{"compound": "cubic CoBaNaH6", "space_group": "F-43m", "method": "PBEsol+DMFT", "largest long-lived d-shell local moment in the paramagnetic state [Bohr magnetons]": 0.000, "maximum equal-time d-shell moment [Bohr magnetons]": 1.189}
{"compound": "triclinic C22H15Cl2O6P", "space_group": "P1", "method": "HSE06+D3(BJ)", "remark": "doubtful", "mh* (harmonic average over directions) [m0]": 4.093}